Computed values

[rev-vdW-DF2] step in which adsorbed CH3C(CH2)C(CH3)CH2O and adsorbed O react to give adsorbed CH3C(CH2)C(CH3)CHO and adsorbed OH on Ru(10-15) (remark: not checked against measurements): surface reaction energy ΔE, each adsorbate in its own cell = -0.37 eV